Simulation summary

zinc germanium nitride [P3m1]; PET-MAD-S 1.6 (machine-learned potential); energy relative to the Pna21 structure 196.5 meV/atom